Compound; Symmetry; Case; Method; Remark; Result
MnNi2Zn; No. 123; neutral vacant Mn site, 32-atom cell; r²SCAN+rVV10; -; "density of states within about 0.4 eV of the Fermi level 0.386 states/eV per atom; spin polarisation near the Fermi level -2.31 %; net spin moment of the cell 34.05 μB; largest spin moment on one atom 3.805 μB"
SrCoSeO6; P312; -; r²SCAN; doubtful: the run may have ended in a false, metastable or unconverged electronic or spin state; "density of states within about 0.4 eV of the Fermi level 0.313 states/eV per atom; spin polarisation near the Fermi level -95.01 %; largest spin moment on one atom 0.656 μB"
AsGa2In2N3; No. 156; Ge substitutional on As, 1 in 4; HSE06; -; density of states within about 0.4 eV of the Fermi level 0.075 states/eV per atom
Hf2NiPdSi4; No. 6; neutral Pd antisite on the Si site (site 3 of 4), 32-atom cell; r²SCAN; -; density of states within about 0.4 eV of the Fermi level 0.450 states/eV per atom